Calculated properties

Q: What does vdW-DF-cx give for PdSe₂O₇ (space group I4/m)?
A: The net magnetic moment μ is 0.00 μB/atom.

Q: What does DFT (r2SCAN) give for NaZnAs (space group Pnma)?
A: The density is 4.70 g/cm^3, the E_compound − E_competing phases is 6 meV atom⁻¹ and the energy of cohesion is 2.34 eV/atom.

Q: What does r²SCAN+rVV10 give for TiMoO₄F₂ (space group P1)?
A: The volume is 12.7 Å^3/atom.

Q: What does DFT (r2SCAN) give for La₂ZnIn (space group Fm3̄m)?
A: The enthalpy of formation is -0.48 eV/atom.

Task: estimate the AFQMC on cohesion (with the RPA's size correction) result for Al₂MoO₆ (space group P3̄1m).
Answer: cohesive energy from auxiliary-field quantum Monte Carlo 5.95 eV/atom and relative correlation contribution to the cohesive energy 44 %

Q: What does DFT (r2SCAN) give for KTi(CN₂)₂ (space group R3̄m)?
A: The shear modulus is 26 GPa and the modulus of elasticity in tension is 70 GPa.

Task: estimate the DFT (r2SCAN) result for MoMn₄Fe₃(111) (space group Fmmm).
Answer: E_surf 2.10 J/m²

Task: estimate the DFT (r2SCAN) result for Ti3FeCo4B2 (space group P4/mbm).
Answer: shear modulus 131 GPa and modulus of elasticity in tension 328 GPa

Task: estimate the DFT (r2SCAN) result for the (100) surface of γ-Si3N4 (space group Fd-3m).
Answer: E_surf 2.70 J/m²
Experiment gives Si3N4 (phase not stated) a mean surface energy of 1.8 J/m² (clean powder surface).

Task: estimate the r²SCAN+rVV10 result for Nb₂MoO₇ (space group P1).
Answer: net magnetic moment μ 0.01 μB/atom

Q: What does PBEsol+DMFT at 600 K with a fixed double counting give for Co₇Pt (space group Fm3̄m) (double counting: fixed, bands: pbesol, kelvin: 600)?
A: The proportion of states on the magnetic ions at the poorer edge of the DMFT band gap, defined as 0 if the gap is absent or set by a broad band is 0.00 %.

Q: What does DFT (r2SCAN) give for La₃Rh₂Pt (space group Pnma)?
A: The density is 9.34 g/cm^3, the E_compound − E_competing phases is 34 meV atom⁻¹, the energy of cohesion is 5.66 eV/atom and the density of states at the Fermi level is 0.56 per eV per atom.

Task: estimate the r²SCAN+rVV10 result for TiCu₄As₂P₂ (space group P2/m).
Answer: density 6.02 g/cm^3, E_compound − E_competing phases 126 meV atom⁻¹, energy of cohesion 4.06 eV/atom and density of states at the Fermi level 0.41 per eV per atom

Q: What does DFT (r2SCAN) give for CuSc3O6 (space group P2/c)?
A: The enthalpy of formation is -2.98 eV/atom.

Q: What does DFT (r2SCAN) give for MgTaO (space group P2₁/m)?
A: The volume is 12.3 Å^3/atom.

Task: estimate the DFT (r2SCAN) result for K₂NaP (space group P6₃/mmc).
Answer: density 1.82 g/cm^3, E_compound − E_competing phases -21 meV atom⁻¹ and energy of cohesion 1.96 eV/atom